Task: estimate the r2SCAN+rVV10 result for a sheet of NbSn3S8 in P-3m1 (2 layers) (remark: doubtful: the cells may differ in a second way, such as a distortion that only some of them made, so their differences needn't come from the stated change).
Answer: electronic DOS in a window of about ±0.2 eV centered on the Fermi energy 0.326 states/eV per atom